crystal; system; theory; remark; result
vitreous Al2O3; reaction Al-O + H2S → Al-SH + H-O of one molecule with one Al-O bond, at the TS geometry, for one 1.82 Å bond chosen as representative, with 5 O around the Al under attack and 3 Al around the leaving O, at 118° and 132° to the bond; r2SCAN+rVV10; "a learned potential made the glass; other bonds change too; the attacked bond doesn't fully break"; "QTAIM charge of the attacked Al center 2.51 e; Bader charge on the leaving O atom -1.55 e; QTAIM charge of the molecule's S atom -0.45 e; Bader charge q(H) of the transferred atom 0.34 e"
vitreous AlN; reaction Al-N + H2 → Al-H + H-N of one molecule with one Al-N bond, at one 2.04 Å bond picked for a low transition state, with the attacked Al bonded to 4 N, and the leaving N to 4 Al at angles of 87°, 114° and 116° to the bond, before the molecule comes; r2SCAN+rVV10; a learned potential made the glass; "QTAIM charge of the attacked Al center 2.39 e; Bader charge on the leaving N atom -2.38 e"
vitreous HfAl2O5; reaction Al-O + HF → Al-F + H-O of one molecule with one Al-O bond, at one 1.88 Å bond picked for a low product, with the attacked Al bonded to 6 O, and the leaving O to 3 Al at angles of 89° and 120° to the bond, in the product; r2SCAN+rVV10; "a learned potential made the glass; other bonds change too; the molecule falls apart with no barrier"; "QTAIM charge of the attacked Al center 2.50 e; Bader charge on the leaving O atom -1.51 e; QTAIM charge of the molecule's F atom -0.91 e; Bader charge q(H) of the transferred atom 0.65 e"
vitreous Zr2Al2O7; reaction Al-O + NH3 → Al-NH2 + H-O of one molecule with one Al-O bond, at one 1.78 Å bond picked as typical, with the attacked Al bonded to 5 O, and the leaving O to 2 Al and 1 Zr at angles of 95° and 136° to the bond, at the transition state; r2SCAN+rVV10; "a learned potential made the glass; other bonds change too; the attacked bond doesn't fully break"; "QTAIM charge of the attacked Al center 2.48 e; Bader charge on the leaving O atom -1.52 e; QTAIM charge of the molecule's N atom -1.53 e; Bader charge q(H) of the transferred atom 0.52 e"